Calculated properties

3C-carborundum, (331) surface / r2SCAN+rVV10 (remark: may be polar) / E_surf: 4.0 J/m2; vs lab value: SiC (hexagonal, P63mc): mean surface energy 3 J/m²
K₂AgVSe₄ [No. 70] / r2SCAN+rVV10 / E_f: -1.0 eV per atom
Ta₃Co₁₆ [No. 176], (101̄0) surface / r²SCAN / E_surf: 2.5 J/m2
CaTi₆O₁₂ [No. 12] / r²SCAN / magnetic moment: 0.0 Bohr magnetons per atom
Pu₄Tc₇Ge₆ [No. 229] / GGA-PBEsol / calculated Eg: 0.0 eV
Ag₂PbBeS₄ [No. 82] / r2SCAN+rVV10 / rigidity modulus: 16 GPa / E: 46 GPa
Rb₄Ba₄TiNb₂WO₁₅(O₂) [No. 1] / HSE / calculated Eg: 4.8 eV
Ga₃Si₆N₁₁ [No. 189], interstitial He / r²SCAN / binding energy of a single interstitial He atom: 0.00 eV / relaxation volume of one He interstitial: 0.0 Å³ / change in total magnetic moment of the cell on adding one He atom: 0.00 μ_B
Ba₂ScGaSe₅ [No. 36] / r²SCAN / volume: 29 Å³/atom
HfTiSi₃Se [No. 63] / r²SCAN / rigidity modulus: 58 GPa / E: 134 GPa
LiCu₂P [No. 164] / DFT-LDA / B0: 96 GPa
Ca₃Cd₂O₅ [No. 12] / r2SCAN+rVV10 / volume: 13 Å³/atom